Simulation summary

BeCd3S4 (I-42m) | HSE06 | volume 22.1 Å³/atom
orthorhombic TaWC₂ (Imm2, orthorhombic) | AM05 (remark: doubtful: it includes the strain energy of another functional's geometry) | formation energy -0.20 eV/atom
tetragonal NaCuGa₂Te₄ (I-42m, tetragonal) | HSE06 | theoretical band gap 0.71 eV
TaAsSe (P4/nmm) | MACE-MPA-0 (machine-learned potential) | formation energy -0.32 eV/atom
Rb4CsH5 (R-3m) | HSE06 | volume 28.3 Å³/atom
LiIn2BiSe2 (I-4m2) | PET-MAD-S 1.6 (machine-learned potential) | lowest optical phonon at the zone centre (negative if imaginary) 31.75 cm⁻¹
tetragonal ZnGaAlS₄ (I-4, tetragonal) | PBEsol | static dielectric constant 8.6
monoclinic Au₂Co₂TeO₆ (C2/m, monoclinic), +3% biaxial strain in the (010) plane | OFR2 | magnetic moment 0.55 μB/atom